Computed values

Formula  System  Method  Remark  Adsorption energy (negative if bound) [eV]
TiBr4 adsorbed on the Si-terminated C54-TiSi2(111) surface precovered with 8.8 Si atoms/nm²  slab cell with a surface area of 1.36 nm²  rev-vdW-DF2  this method missed its lab check on clean surfaces  -0.67